{"formula": "beryllium platinum sulfide BePt₄S₅", "sg": "I-4m2, No. 119", "case": "temperature: 300", "xc": "DFT (r2SCAN)", "lattice contribution to the thermal conductivity at 300 K, maximized over direction (Boltzmann equation, r2SCAN functional) [W/m-K]": 59.19, "directionally averaged lattice thermal conductivity κ_l at 300 K for a monoisotopic composition (Peierls–Boltzmann equation, r2SCAN) [W/m-K]": 49.17, "r2SCAN BTE 4ph share of heat-carrying phonon scattering at T = 300 K [%]": 8.0, "MFP below which phonons contribute 50% of κ_lat at 300 K (r²SCAN, BTE) [nm]": 157.5, "aa component of the lattice thermal conductivity tensor at 300 K (BTE with r2SCAN force constants) [W/m-K]": 59.19, "κ_L along b at 300 K (r2SCAN, phonon BTE) [W/m-K]": 59.19}
{"formula": "Cs2HgSnTe4", "sg": "P4/nbm", "xc": "r2SCAN+rVV10", "lattice contribution to the thermal conductivity at 300 K, maximized over direction (Boltzmann equation, r2SCAN functional) [W/m-K]": 0.83}
{"formula": "modified spinel dimagnesium silicate", "xc": "DFT (r2SCAN)", "lattice contribution to the thermal conductivity at 300 K, maximized over direction (Boltzmann equation, r2SCAN functional) [W/m-K]": 24.45}
{"formula": "delafossite copper scandium oxide", "sg": "R-3m, No. 166", "case": "temperature: 300", "xc": "DFT (r2SCAN)", "lattice contribution to the thermal conductivity at 300 K, maximized over direction (Boltzmann equation, r2SCAN functional) [W/m-K]": 29.34, "directionally averaged lattice thermal conductivity κ_l at 300 K for a monoisotopic composition (Peierls–Boltzmann equation, r2SCAN) [W/m-K]": 23.12, "r2SCAN BTE 4ph share of heat-carrying phonon scattering at T = 300 K [%]": 18.0, "MFP below which phonons contribute 50% of κ_lat at 300 K (r²SCAN, BTE) [nm]": 82.1, "aa component of the lattice thermal conductivity tensor at 300 K (BTE with r2SCAN force constants) [W/m-K]": 19.34, "κ_L along b at 300 K (r2SCAN, phonon BTE) [W/m-K]": 19.34}